{"formula": "Ba₃Y₂O₆", "sg": "I4/mmm", "xc": "r2SCAN", "formation energy [eV per atom]": -3.24}
{"formula": "Nb₄FeSi", "sg": "P4/mcc", "xc": "r2SCAN", "formation energy [eV per atom]": -0.26}
{"formula": "Y₃In₅O₁₂", "sg": "Ia-3d", "xc": "r²SCANh", "formation energy [eV per atom]": -2.51}
{"formula": "NbFeGe", "sg": "P-62m", "xc": "r2SCAN", "formation energy [eV per atom]": -0.35}